Y3Tl5 (Cmcm, orthorhombic) by r²SCAN → ρλ along the worst axis 25.5 ×10⁻¹⁶ Ω m²
Ir2TiGe (I4/mmm, tetragonal) by r²SCAN → ρλ along the worst axis 63.4 ×10⁻¹⁶ Ω m²
CoP2 (Pnnm, orthorhombic) by r²SCAN → ρλ along the worst axis 39.8 ×10⁻¹⁶ Ω m²
Y3Pt3Al8 (C2/m, monoclinic) by r²SCAN → ρλ along the worst axis 39.3 ×10⁻¹⁶ Ω m²
CaPt4Al6 (P-6m2, hexagonal) by r²SCAN → ρλ along the worst axis 18.3 ×10⁻¹⁶ Ω m²
CuGa2S4 (P-42m) by r²SCAN → ρλ along the worst axis 156 ×10⁻¹⁶ Ω m²
Ca4Pd2Cu (Cm) by r²SCAN → ρλ along the worst axis 38.7 ×10⁻¹⁶ Ω m²
In5Bi3 (I4/mcm) by r2SCAN+rVV10 → ρλ along the worst axis 20.0 ×10⁻¹⁶ Ω m²